- hexagonal Ag$_{2}$HfO$_{3}$ (P6$_{3}$/mcm), (11$\bar{2}$0) surface plane: r2SCAN meta-GGA valence band maximum below the vacuum level 5.56 eV
- orthorhombic sodium yttrium orthosilicate (Pnma), (010) surface plane: r2SCAN meta-GGA valence band maximum below the vacuum level 5.72 eV
- hexagonal C$_{5}$GeSi$_{4}$ (P6$_{3}$mc), (10$\bar{1}$0) surface plane: r2SCAN+rVV10 valence band maximum below the vacuum level 5.57 eV
- triclinic In$_{2}$O$_{11}$Ti$_{5}$ (P$\bar{1}$), (100) surface plane: r2SCAN+U+rVV10 valence band maximum below the vacuum level 5.55 eV
- HfW2N4 (Pbcn), (100) surface: r2SCAN meta-GGA valence band maximum below the vacuum level 2.84 eV
- CsGaTiO4 (Pna21), (100) surface: r2SCAN meta-GGA valence band maximum below the vacuum level 5.77 eV
- CaHfN2 (I41/amd), (100) surface: r2SCAN meta-GGA valence band maximum below the vacuum level 3.30 eV
- monoclinic Ga$_{2}$S$_{5}$Zn$_{2}$ (C2), (301) surface plane: r2SCAN meta-GGA valence band maximum below the vacuum level 6.75 eV
- CsInO2 (I-42d), (101) surface: r2SCAN meta-GGA valence band maximum below the vacuum level 3.48 eV
- Li8Ca5MgSi4N12 (C2/m), (001) surface: r2SCAN meta-GGA valence band maximum below the vacuum level 2.88 eV
- orthorhombic GaK$_{3}$Sb$_{2}$ (Ibam), (010) surface plane: r2SCAN+rVV10 valence band maximum below the vacuum level 2.72 eV
- triclinic MnO$_{5}$SiSr (P$\bar{1}$), (110) surface plane: r2SCAN meta-GGA valence band maximum below the vacuum level 6.44 eV